Calculated properties

Calculations on Al6Ni6Li (P6/mmm) with PBE yield a lattice constant a of 4.917 Å and a lattice constant c of 8.116 Å.

Calculations on Ti2PbCaO5S (Amm2) (under an applied pressure of 10 GPa) with PBE yield a lattice constant a of 3.587 Å, a lattice constant b of 8.409 Å, a lattice constant c of 9.085 Å, a density of 5.515 g/cm³, a mean distance to the nearest neighbour of 1.999 Å and a shortest distance from Ti to its first shell of neighbours of 1.744 Å.

With PBE+D3(BJ), we obtain for SnVTi2Se8 (P-3m1) (-2.4% isotropic strain within the (0001) plane) a lattice constant a of 3.481 Å, a lattice constant c of 23.82 Å, a density of 5.961 g/cm³, a mean distance to the nearest neighbour of 2.559 Å, a shortest distance from Se to its first shell of neighbours of 2.506 Å and a longest distance from Se to its first shell of neighbours of 2.647 Å.

Calculations on Pt4Au3Ag2Sn3 (P-3m1) with PBEsol yield a lattice constant a of 4.586 Å, a lattice constant c of 11.46 Å, a density of 15.45 g/cm³, a mean distance to the nearest neighbour of 2.753 Å, a shortest distance from Au to its first shell of neighbours of 2.742 Å and a longest distance from Au to its first shell of neighbours of 3.305 Å.

With r2SCAN, we obtain for HfWO5 (Pmn21) a lattice constant a of 3.836 Å, a lattice constant b of 3.925 Å, a lattice constant c of 13.21 Å, a density of 7.388 g/cm³, a mean distance to the nearest neighbour of 1.889 Å and a shortest distance from Hf to its first shell of neighbours of 1.969 Å.

Calculations on NbTaLi2O6 (R3) (-1.5% [0001] uniaxial strain) with PBEsol yield a lattice constant a of 5.160 Å, a lattice constant c of 13.59 Å, a density of 6.101 g/cm³, a mean distance to the nearest neighbour of 1.932 Å, a shortest distance from Nb to its first shell of neighbours of 1.900 Å and a longest distance from Nb to its first shell of neighbours of 2.074 Å.

With PBE, we obtain for Dy2KRbS4 (C2/m) (-2% isotropic strain within the (001) plane) a lattice constant a of 14.93 Å, a lattice constant b of 3.995 Å, a lattice constant c of 7.145 Å, a density of 4.560 g/cm³, a mean distance to the nearest neighbour of 2.863 Å and a shortest distance from K to its first shell of neighbours of 3.189 Å.

With r2SCAN, we obtain for MoTi (R-3m) (under an applied pressure of 3 GPa) a lattice constant a of 3.022 Å, a lattice constant c of 12.08 Å, a density of 7.500 g/cm³, a mean distance to the nearest neighbour of 2.664 Å, a shortest distance from Mo to its first shell of neighbours of 2.664 Å and a longest distance from Mo to its first shell of neighbours of 3.022 Å.